Computed values

## Si_Al near the a-Al2O3/a-SiO2 interface, interface 2, depth 4.9 Å into a-Al2O3, 5 oxygen neighbors
r²SCAN results
remark: one site in one model; shallow levels aren't counted; includes a wider rearrangement of the stack
most stable defect charge state with the Fermi energy at the amorphous Al2O3 valence-band edge: 1 e
equilibrium defect charge in the n-type limit, EF = EC of amorphous Al2O3: -1 e